- hydroxyl-terminated monoclinic HfO2(-111) with 2.3 terminal and 2.3 bridged OH per nm², band of the O-H stretch of OH bonded to Hf (one mode per cell) at the reacting site before the step OH* + EtSH → SEt* + H2O, 1.3 nm² supercell: rev-vdW-DF2 (remark: such values missed their lab check in r2SCAN+rVV10) band position (harmonic approximation) 3684 cm-1
- Ir(CH2CHCH2)3(ads) → Ir(CH2CHCH2)2(CH2CHCH)(ads) + H(ads) on Si-terminated IrSi(011) (axes b < a < c): rev-vdW-DF2 (remark: this method puts whole depositions too far uphill) energy change of the surface reaction, each species adsorbed on its own -0.99 eV
- thermal ALD of NiSi on Ni/Si-terminated NiSi(111) from Ni(dmap)2, then SiH4, then H2, doses: 10 Pa for 2 s then 100 Pa for 10 s then 100 Pa for 10 s, with 5 s purges, dmap: 1-dimethylamino-2-propoxide: a mean-field microkinetic model on r2SCAN+rVV10//rev-vdW-DF2 (worse than guessing on published processes) (remark: this model missed its lab check; the precursor already loosens a ligand as it lands; the model has no sink for the precursor's carbon, so any that stays limits growth; saturation is unsure, as dense layers rebuild the surface; no growth of NiSi, with solid SiO2 favoured; that may be false, as this functional puts deposition too far uphill; not yet steady) net areal density of Ni atoms added per cycle at 200 °C 0.00 atoms/nm², net areal density of Si atoms added per cycle at 200 °C 0.0068 atoms/nm²
- (In, Mo) co-doped rutile TiO2 with 2 In and 1 Mo on Ti sites in 8 formula units, stress-free Imm2 phase, lowest-energy configuration sampled, parent rutile axes ordered a ≤ b: PBEsol (remark: not checked against measurements; the cell is polar, so this may be a frozen ferroelectric's response; undoped rutile TiO2 comes out much too soft; includes local shifts around the defects) formal-charge ionic polarization 16.8 μC cm⁻²
- gaseous Si(NH2)4, name: tetraaminosilane: ωB97M-V//ωB97X-D3(BJ) ΔE for cation relaxation from the neutral equilibrium structure -0.64 eV
- isolated neutral Mn–Nb diatomic system, lowest-energy state found, classical scattering from the repulsive branch, as a function of c.m. collision energy: scalar-relativistic LDA (remark: not checked against measurements) σm at 100 eV 3.43 Å², σm at 300 eV 2.29 Å², σm at 1000 eV 1.34 Å², σm at 3000 eV 0.693 Å²
- H-covered Si(111) with one adatom bound to each topmost Si, etch step (*Si)GeH2F + HCl(g) → *SiH + GeH2ClF(g) (HCl breaking the last Ge-Si back bond), 1.15 nm² supercell: HSE06-D3(BJ)//r2SCAN+rVV10 with a ωB97M-V cluster correction (remark: r2SCAN+rVV10 missed its lab check on barriers) E_act (adsorbed reactants → TS) 1.78 eV, relative TS energy (separated reactants = 0) 1.47 eV, reverse barrier height measured from the adsorbed product state 1.92 eV
- wurtzite ZnO (P63mc), Ti on Zn's site, charge +2: r²SCAN Ti displacement from the ideal lattice site 0.01 Å
- gaseous MoOCl(OEt), name: chloro(ethoxo)oxomolybdenum: B2GP-PLYP-D3(BJ)//ωB97X-D3(BJ) (remark: the singlet is spin-contaminated, so the true gap may differ much) singlet–triplet splitting ΔEST (singlet minus triplet, no ZPE) 0.20 eV
- low-density a-InGaZnO4 (ρ = 5.53 g/cm³), O atom (bonded to 2 In and 1 Ga; 3.21 Å from the defect) at an O vacancy (charge +2; the missing O was bonded to 2 In and 1 Ga; nearest metals In at 2.4 Å, In at 2.5 Å, Ga at 2.9 Å, Ga at 3.0 Å and Zn at 3.1 Å): r²SCAN (remark: not checked against measurements; a learned potential made the glass; without the cell's charged background, about 0.2 eV higher per unit of positive charge; with the core hole its sign may differ) initial-state chemical shift of the O 1s binding energy from its mean in the defect-free film 0.03 eV, initial-state O 1s core-level shift (CLS) from the same atom's binding energy in the pristine structure 0.41 eV
- reaction AuCl3(g) + e⁻ → AuCl2⁺(g) + Cl(g) + 2e⁻: ωB97M-V//ωB97X-D3(BJ) (remark: not checked against measurements; a ground state's spin is unsure) thermochemical threshold Eth(0 K) 12.13 eV
- the gas-phase reaction Sn(NMe2)4 + H2O → Sn(NMe2)3(OH) + HNMe2: transition-state theory on ωB97M(2)//PBE0-D3(BJ) (remark: not checked against measurements; the reactants first form a complex; the barrier from the reactants' complex may be much higher) log10(k_obs/s⁻¹) under pseudo-first-order conditions, 100 Pa co-reactant, 200 °C 2.5, log10(k_obs/s⁻¹) under pseudo-first-order conditions, 100 Pa co-reactant, 300 °C 2.5, log10(k_obs/s⁻¹) under pseudo-first-order conditions, 100 Pa co-reactant, 400 °C 2.6
- anatase (TiO2)_8 containing 2 substitutional Te at Ti positions, stress-free P-1 structure, single quasirandom configuration, ideal anatase frame with a ≤ b, single-domain state at fixed strain and 0 K: r2SCAN+rVV10 with PBEsol's Born charges and ε∞ (remark: this method missed its lab check) smallest eigenvalue of the static dielectric tensor 23.8, middle eigenvalue of ε_static 24.7, maximum principal static relative permittivity 67.6
- bulk fluorite-type CoSi2, stress-free: r2SCAN+rVV10 (remark: not checked against measurements) lattice constant a 5.307 Å
- CH3CCH* dissociation into CH3CC* and H* on the Si-terminated C49-TiSi2(021) surface (a < c < b): harmonic transition-state theory on RPBE//rev-vdW-DF2 log10(kf/s⁻¹) at 200 °C 7.9, log10(kf/s⁻¹) at 300 °C 8.8, log10(kf/s⁻¹) at 400 °C 9.5, lg(k_rev/s⁻¹) at 300 °C, site-normalised, unit coverages 9.0, common logarithm of the reaction probability per molecule striking the surface from the gas at 300 °C 0.0
- polar orthorhombic (Pca21) HfO2 with Ga on 12.5% of the cation sites and Ta on 12.5% of the cation sites, unstressed, one Hf24Ga4Ta4O64 SQS, uniform polarization inversion, polar → tetragonal → reversed polar: PBEsol (remark: not checked against measurements; the tetragonal structure is distorted) ferroelectric switching energy barrier 24.6 meV per formula unit, energy offset of the reversed-polarization state from the starting state, without dopant migration -5.9 meV per formula unit, Ps = ΔP/2 along the c axis 44.9 μC cm⁻²